Computed values

With DFT (r2SCAN), we obtain for O24P6Sn5 (R-3) a distance to the convex hull of 0.0 meV atom⁻¹, an E_coh of 5.17 eV per atom, a theoretical density of 4.12 g cm⁻³ and an E_form (SOC) of -2.170 eV per atom. Calculations on ZrTi2Si (Cmcm) with DFT (r2SCAN) yield an optical reflectivity R at 450 nm of 49 %, an optical reflectivity R at 550 nm of 50 %, an optical reflectivity R at 633 nm of 53 % and an optical reflectivity R at 650 nm of 54 %.